Computed values

F-atom adlayer on RuAl(110) (Al/Ru-terminated), F areal density 10.5 atoms nm⁻² by BEEF-vdW on rescaled rev-vdW-DF2 geometries (remark: the same calculation in rev-vdW-DF2 missed its lab check on pure metals; metastable, as a structure with a displaced host atom lies over 1 eV lower) -> E_ads per F atom vs. gas-phase HF − ½ H₂, negative when exothermic -0.87 eV
F/NiAl(100) with Al termination, F present as an atomic layer, F areal density 10.6 atoms nm⁻² by r²SCAN+rVV10 on rescaled rev-vdW-DF2 geometries (remark: the same calculation in rev-vdW-DF2 missed its lab check on pure metals; the clean slab may be magnetic; metastable, as a structure with a displaced host atom lies lower) -> E_ads per F atom vs. gas-phase HF − ½ H₂, negative when exothermic -2.19 eV